Within PBEsol, the intermetallic VMo4(001) surface (space group C2/m) (8.0 Å thick layer) is found to have a density of states within about 0.2 eV of the Fermi level of 0.831 states/eV per atom.
Within r2SCAN, the intermetallic Ag4Al5(100) surface (space group I4/mmm) (12.8 Å thick layer) is found to have a density of states within about 0.2 eV of the Fermi level of 0.312 states/eV per atom.
A (001) slab of intermetallic MoRu6 (parent-cubic {210} orientation, thickness of about 12 Å, with replacement of the outermost ruthenium by nickel) was studied in r2SCAN, where its density of states within about 0.2 eV of the Fermi level equals 1.017 states/eV per atom.
CsCl-type TlSm was studied in HSE06, where its density of states within about 0.2 eV of the Fermi level equals 2.833 states/eV per atom, its spin polarisation near the Fermi level equals 83.37 % and its largest spin moment on one atom equals 5.744 μB.
the intermetallic SrAl2(11-20) surface (space group P6/mmm) (11.6 Å thick layer) was studied in r2SCAN, where its density of states within about 0.2 eV of the Fermi level equals 0.717 states/eV per atom.
The (0001) facet of indium selenide In2Se (space group P-3m1) (11.1 Å thick layer) was studied in LDA, where its density of states within about 0.2 eV of the Fermi level equals 0.425 states/eV per atom.
A (10-10) slab of intermetallic Sr2Zn6Ga3 (around 13 Å in thickness, indices relative to the ordered structure's axes, outermost Ga exchanged for In) was studied in r2SCAN, where its density of states within about 0.2 eV of the Fermi level equals 0.359 states/eV per atom.
Within PBEsol, the (110) facet of platinum boride Pt5B2 (space group C2/c) (9.0 Å thick layer) is found to have a density of states within about 0.2 eV of the Fermi level of 0.391 states/eV per atom.
The (101) surface of Y5Ag (space group P4/mmm) (13.6 Å film) was studied in r2SCAN, where its density of states within about 0.2 eV of the Fermi level equals 1.521 states/eV per atom.
the intermetallic Mg2YNi(110) surface (space group Cmcm) (11.1 Å thick layer) was studied in r²SCAN+rVV10, where its density of states within about 0.2 eV of the Fermi level equals 0.707 states/eV per atom.
Within LDA, the intermetallic NiCuAl2(11-20) surface (space group R3m) (5.5 Å thick layer) (remark: doubtful) is found to have a density of states within about 0.2 eV of the Fermi level of 0.701 states/eV per atom.
Within HSE06, a (100) slab of intermetallic BaIn3Bi (~7 Å thick) (remark: doubtful) is found to have a density of states within about 0.2 eV of the Fermi level of 0.377 states/eV per atom.
The (100) facet of ytterbium ruthenium germanide YbRu2Ge2 (space group I4/mmm) (8.4 Å thick layer) was studied in PBEsol (remark: doubtful: the average over energy may be far from the value at the Fermi level itself, and can even change the other way), where its density of states within about 0.2 eV of the Fermi level equals 2.042 states/eV per atom.
Within r²SCAN+rVV10, the intermetallic Sr4Mg3Zn2(110) surface (space group C2/m) (4.3 Å thick layer) (remark: doubtful) is found to have a density of states within about 0.2 eV of the Fermi level of 0.933 states/eV per atom.
intermetallic Ca2Mg5Y (space group I4/mmm) was studied in r²SCAN+D3(BJ)-ATM, where its density of states within about 0.2 eV of the Fermi level equals 0.677 states/eV per atom.
Within rev-vdW-DF2, a 2D form of niobium sulfide Nb7S12 (space group C2/m) (2 layers thick) is found to have a density of states within about 0.2 eV of the Fermi level of 0.561 states/eV per atom.
intermetallic MgTiAu4 (space group Cmmm) was studied in WC, where its density of states within about 0.2 eV of the Fermi level equals 0.388 states/eV per atom.
Within r²SCAN+SOC, the intermetallic Pt2Cu(100) surface (space group Cmcm) (7.5 Å thick layer) is found to have a density of states within about 0.2 eV of the Fermi level of 0.977 states/eV per atom.
Within HSE06, the (100) surface of YGa4 (space group Imma) (8.8 Å film) (remark: doubtful) is found to have a density of states within about 0.2 eV of the Fermi level of 0.313 states/eV per atom.
Within r2SCAN, the (001) surface of FeCo2 (space group C2/m) (11.9 Å film) is found to have a density of states within about 0.2 eV of the Fermi level of 0.709 states/eV per atom, a spin polarisation near the Fermi level of -60.89 % and a largest spin moment on one atom of 2.870 μB.
Within rev-vdW-DF2, the (11-20) surface of Ba3SnN (space group P63/mmc) (15.1 Å film) is found to have a density of states within about 0.2 eV of the Fermi level of 0.837 states/eV per atom.
Within r²SCAN+SOC, the (11-20) surface of HfTi2C2 (space group R-3m) (9.4 Å film) is found to have a density of states within about 0.2 eV of the Fermi level of 0.662 states/eV per atom.
The (10-10) surface of GdPdAl (space group P-62m) (12.4 Å film) was studied in PBEsol, where its density of states within about 0.2 eV of the Fermi level equals 0.933 states/eV per atom, its spin polarisation near the Fermi level equals -11.36 % and its largest spin moment on one atom equals 7.000 μB.
Within r2SCAN, a (100) slab of intermetallic ScZr2Co (around 9 Å in thickness, indices relative to the ordered structure's axes, outermost Co exchanged for Ni) is found to have a density of states within about 0.2 eV of the Fermi level of 1.225 states/eV per atom.
The (10-10) surface of PdNi5 (space group P-3m1) (8.8 Å film) was studied in r2SCAN, where its density of states within about 0.2 eV of the Fermi level equals 0.952 states/eV per atom, its spin polarisation near the Fermi level equals -69.06 % and its largest spin moment on one atom equals 1.014 μB.
The (100) surface of Pd5Zn2Si (space group Pbam) (5.4 Å film) was studied in r²SCAN+D3(BJ), where its density of states within about 0.2 eV of the Fermi level equals 0.402 states/eV per atom.
Within r²SCAN+D3(BJ), a 2D form of Sn2S3Te (space group Pmc21) (2 layers thick) is found to have a density of states within about 0.2 eV of the Fermi level of 0.087 states/eV per atom.
Within HISS, a (001) slab of nickel bismuth telluride Ni3Bi2Te2 (around 12 Å in thickness, indices relative to the ordered structure's axes, outermost Bi exchanged for Sb) is found to have a density of states within about 0.2 eV of the Fermi level of 0.434 states/eV per atom.
Within PBEsol, the (110) facet of tantalum boride TaB2 (space group I41/amd) (11.2 Å thick layer) is found to have a density of states within about 0.2 eV of the Fermi level of 0.268 states/eV per atom.
A (0001) film of AsTe2 (about 11 Å thick, with S for the outermost Te) was studied in r²SCAN-L (remark: doubtful), where its density of states within about 0.2 eV of the Fermi level equals 0.671 states/eV per atom.
Within r2SCAN, a (100) slab of intermetallic CrRh8 (parent-cubic {110} orientation, thickness of about 8 Å, with replacement of the outermost rhodium by iridium) is found to have a density of states within about 0.2 eV of the Fermi level of 1.189 states/eV per atom.
Within LDA (VWN), TaAs2 (space group I4/mmm) is found to have a density of states within about 0.2 eV of the Fermi level of 0.458 states/eV per atom and a mean Fermi velocity of 8.853 10⁵ m/s.